crystal & symmetry & functional & conduction-band effective mass [m0] \\
\hline
NaAuO2 & Cmcm, #63 & DFT-r2SCAN & 0.82 \\
Li2CaTa2O7 & Cmcm, #63 & DFT-r2SCAN & 0.56 \\
Al2S3 & Cmc21, #36 & r2SCAN+rVV10 & 0.58 \\
Sc3AlO6 & Cmc21, #36 & DFT-r2SCAN & 3.40 \\
Na2CO3·10H2O & Cc & r2SCAN+rVV10 & 0.57 \\
CaMgAsCl & R-3m, #166 & r2SCAN+rVV10 & 0.43 \\
Sr2MnSbO6 & I4/m, #87 & r2SCAN+U & 1.10 \\
PdTiF6 & R-3, #148 & DFT-r2SCAN & 13.00 \\